{"compound": "reaction RuCp2(g) + AlH3(N(CH3)3)(g) → RuAl(s) + 2 CpH(g) + N(CH3)3(g) + 1/2 H2(g)", "method": "ωB97M-V with measured sublimation enthalpies and rev-vdW-DF2's formation energy of the solid", "remark": "this method missed its lab check", "ΔH_rxn(298 K) [eV]": -0.96}